[r2SCAN+rVV10] Ge(100)-(2×1), with one H on each dimer atom, etch step (*Ge)GeCl3 → *GeCl + GeCl2(g) (GeCl2 leaving; once the site has reacted with 2 HCl), 1.28 nm² cell (remark: may include the relief of strain in an etched pit): newly formed Ge–Cl bond distance in the product state = 2.24 angstrom